Computed values

Compound & System & Functional & Remark & ΔG_ads (harmonic approximation, 200 °C, 10 Pa) [eV] & ΔG_ads (harmonic approximation, 300 °C, 10 Pa) [eV] & ΔG_ads (harmonic approximation, 400 °C, 10 Pa) [eV] \\
\hline
MoOBr3 adsorbed on Mo(110) & - & rev-vdW-DF2 & this method missed its lab check on binding energies & -4.40 & -4.09 & -3.79 \\
Al(CH3CH(CH2)CH3)2(N(CH3)2) adsorbed on Al-terminated Al3Ti(110) & - & optB88-vdW//rev-vdW-DF2 & the same calculation in rev-vdW-DF2 missed its lab check on binding energies & -0.42 & -0.11 & 0.20 \\
CH3I adsorbed on Si-terminated Mo3Si(110) & - & r²SCAN+rVV10//rev-vdW-DF2 & the same calculation in rev-vdW-DF2 missed its lab check on binding energies & 0.33 & 0.55 & 0.77 \\
WF4 adspecies on the Si termination of tetragonal WSi2(112) & - & rev-vdW-DF2 & this method missed its lab check on binding energies; some starts fell apart, so it may be short-lived & -1.22 & -0.96 & -0.70 \\
HN(CH3)2 adsorbed on Si-terminated hexagonal MoSi2(10-11) & - & optB88-vdW//rev-vdW-DF2 & the same calculation in rev-vdW-DF2 missed its lab check on binding energies & 0.05 & 0.31 & 0.57 \\
cyclo[CH2CH2CH2CH2CHCH] adsorbed on Si/Ti-terminated C54-TiSi2(131) (axes a < b < c) & - & r²SCAN+rVV10//rev-vdW-DF2 & the same calculation in rev-vdW-DF2 missed its lab check on binding energies & 0.08 & 0.37 & 0.65 \\
Al(CH2CHCH2)I2/NiAl(110) with mixed Al/Ni termination & - & optB88-vdW//rev-vdW-DF2 & the same calculation in rev-vdW-DF2 missed its lab check on binding energies; a bond is so stretched that an adsorbate may be little more than its pieces; some starts fell apart, so it may be short-lived & -0.83 & -0.54 & -0.25 \\
CH3OH adsorbed on Al-terminated Al3Ta(110) & - & rev-vdW-DF2 & this method missed its lab check on binding energies & 0.44 & 0.68 & 0.91 \\
SiF2I2 adsorbate on CoSi2(111), Si-terminated & - & rev-vdW-DF2 & this method missed its lab check on binding energies & 0.85 & 1.11 & 1.36 \\
adsorbed SiI3CH2CHCH2 on the Si-terminated (011) surface of MnP-type RhSi (axis convention b < a < c) & - & rev-vdW-DF2 & this method missed its lab check on binding energies & 0.11 & 0.44 & 0.76 \\
IrF5 adsorbed on Si-terminated IrSi(011) (axes b < a < c) & - & optB88-vdW//rev-vdW-DF2 & the same calculation in rev-vdW-DF2 missed its lab check on binding energies; some starts fell apart, so it may be short-lived & -4.38 & -4.09 & -3.79 \\
HCN adsorbed on Si-terminated NbSi2(10-12) & - & rev-vdW-DF2 & this method missed its lab check on binding energies & -0.87 & -0.60 & -0.34 \\
Al(C2H5)Cl2/IrAl(110) with mixed Al/Ir termination & - & optB88-vdW//rev-vdW-DF2 & the same calculation in rev-vdW-DF2 missed its lab check on binding energies & -0.67 & -0.40 & -0.12 \\
Cu(acetylacetonate)2 adsorbate on the Cu(111) slab & acac: acetylacetonate & optB88-vdW//rev-vdW-DF2 & the same calculation in rev-vdW-DF2 missed its lab check on binding energies & -0.44 & -0.16 & 0.12 \\
HCN/RhAl(110) with mixed Al/Rh termination & - & optB88-vdW//rev-vdW-DF2 & the same calculation in rev-vdW-DF2 missed its lab check on binding energies & 0.01 & 0.27 & 0.51 \\
HiPr-amd adsorbed on Al/Co-terminated CoAl(110) & HiPr-amd: N,N'-diisopropylacetamidine & rev-vdW-DF2 & this method missed its lab check on binding energies; the program warned about an electronic state & -0.03 & 0.31 & 0.65 \\
cyclo[CH2CH2CH2CH2CHCH] adsorbed on Ir(211) & - & optB88-vdW//rev-vdW-DF2 & the same calculation in rev-vdW-DF2 missed its lab check on binding energies & -0.76 & -0.50 & -0.23 \\
CH3CH(CH3)CH3/TiN(100) with mixed N/Ti termination & - & r²SCAN+rVV10//rev-vdW-DF2 & the same calculation in rev-vdW-DF2 missed its lab check on binding energies & 0.60 & 0.82 & 1.03 \\
SiF4/Ti5Si3(0001) with mixed Si/Ti termination & - & RPBE//rev-vdW-DF2 & the same calculation in rev-vdW-DF2 missed its lab check on binding energies; the program warned about an electronic state & 0.66 & 0.91 & 1.16 \\
HMe-amd adsorbed on Ni/Si-terminated NiSi(111) & HMe-amd: N,N'-dimethylacetamidine & rev-vdW-DF2 & this method missed its lab check on binding energies & -0.89 & -0.57 & -0.25 \\
C2H4* on the N-terminated ε-TaN(10-11) surface & - & RPBE//rev-vdW-DF2 & the same calculation in rev-vdW-DF2 missed its lab check on binding energies & -0.09 & 0.16 & 0.40 \\
Ru(CH2CHCHCH2)(PhEt) adsorbed on Ru(10-15) & PhEt: ethylbenzene & rev-vdW-DF2 & this method missed its lab check on binding energies & -3.28 & -3.01 & -2.74 \\
SiClI3 adsorbed on Si-terminated HfSi(210) (axes b < c < a) & - & optB88-vdW//rev-vdW-DF2 & the same calculation in rev-vdW-DF2 missed its lab check on binding energies; an adsorbate has partly split; a pose with a barely broken bond is lower; some starts fell apart, so it may be short-lived & -1.82 & -1.56 & -1.30 \\
H2O on δ-Ni2Si(100), Ni-terminated, in the b < a < c axis setting & - & RPBE//rev-vdW-DF2 & the same calculation in rev-vdW-DF2 missed its lab check on binding energies & 0.73 & 0.93 & 1.13 \\
CH3NCH2 on Si-terminated TiSi(210) (b < c < a setting) & - & RPBE//rev-vdW-DF2 & the same calculation in rev-vdW-DF2 missed its lab check on binding energies & 0.72 & 1.00 & 1.27 \\
SiF2I2 adsorbate on NiSi2(111), Si-terminated & - & optB88-vdW//rev-vdW-DF2 & the same calculation in rev-vdW-DF2 missed its lab check on binding energies & 0.71 & 0.97 & 1.23 \\
SiH3I/CoSi(100) with mixed Co/Si termination & - & rev-vdW-DF2 & this method missed its lab check on binding energies; some starts fell apart, so it may be short-lived & -0.77 & -0.51 & -0.26 \\
CH2CHCCH adsorbate on the mixed molybdenum/nitrogen termination of beta-Mo2N(001) & - & optB88-vdW//rev-vdW-DF2 & the same calculation in rev-vdW-DF2 missed its lab check on binding energies; the program warned about an electronic state & -2.07 & -1.77 & -1.47 \\
C6H6 adsorbed on Al-terminated γ-TiAl(110) & - & r²SCAN+rVV10//rev-vdW-DF2 & the same calculation in rev-vdW-DF2 missed its lab check on binding energies; the slab's lower magnetic state isn't used & 0.60 & 0.81 & 1.02 \\
CH3OH* on mixed Ru/Si-terminated RuSi(110) (CsCl structure) & - & optB88-vdW//rev-vdW-DF2 & the same calculation in rev-vdW-DF2 missed its lab check on binding energies & 0.58 & 0.81 & 1.04 \\
CH3 on a ScSi(010) surface terminated by both Sc and Si atoms (indexed with c < a < b) & - & optB88-vdW//rev-vdW-DF2 & the same calculation in rev-vdW-DF2 missed its lab check on binding energies; the program warned about an electronic state & -1.17 & -0.95 & -0.72 \\
AlHF2 adsorbed on W(110) & - & rev-vdW-DF2 & this method missed its lab check on binding energies & -1.22 & -0.96 & -0.71 \\